Simulation summary

crystal  space group  system  functional  remark  result
cubic Laves phase Al2Ce  -  neutral Ce vacancy defect, supercell of 24 atoms  DFT (PBE)  doubtful  net μ_spin per cell 6.368 μ_B
ordered ZrGe0.5Si0.5O4  Cmm2  neutral Zr vacancy defect (site 2 of 2), supercell of 24 atoms  mBJ  doubtful  net μ_spin per cell 4 μ_B
ordered Sr0.5Ca0.5F2  P4/mmm  neutral Ca vacancy defect, supercell of 48 atoms  DFT (r2SCAN)  -  net μ_spin per cell 2 μ_B; largest atomic spin magnetic moment 0.177 μ_B
HfSSe  P-3m1  P substituting for S, 12.5% P doping  r2SCAN+D3(BJ)  doubtful  net μ_spin per cell 0.071 μ_B; largest atomic spin magnetic moment 0.016 μ_B